First-principles data

[DFT (PBE)] (110)-oriented tetragonal HgMgS2 surface (P4/mmm, tetragonal), 13.6 Å thick film: work function = 4.86 eV
[PBE+D3(BJ)] CdSb (Pbca): computed band gap = 0.00 eV [measured: band gap 0.46 eV (298 K)]
[vdW-DF-C09] LuVS6 (Pm), sheet, 1 layer (remark: doubtful): work function = 4.79 eV
[DFT (PBE)] trigonal Al3BGa2N6 (P31m, trigonal): V/N = 10.1 A^3/atom
[DFT (PBEsol)] Al4SiO8 (C2/m): bulk elastic modulus = 192 GPa [measured: Al4SiO8 (mullite, Pbam): bulk modulus 166.5 GPa (single crystal, 298 K, derived from single-crystal elastic constants, resonant ultrasound spectroscopy)]
[r2SCAN meta-GGA] tetragonal PbSc3 (I4/mmm, tetragonal): D(E) averaged from about 0.2 eV below to about 0.2 eV above EF = 1.202 states/eV per atom, ⟨vF⟩ = 2.002 10⁵ m/s
[DFT (PBEsol)] (010)-oriented monoclinic HgMg2Se4Zn surface (Cm, monoclinic), 4.2 Å thick film: IP = 6.06 eV
[SCAN] rhombohedral Pb4SSe3 (R-3m, rhombohedral): computed largest eigenvalue gap in the neighborhood of the Fermi level = 0.562 eV, computed energy of the lowest unoccupied state relative to the highest occupied state = 0.562 eV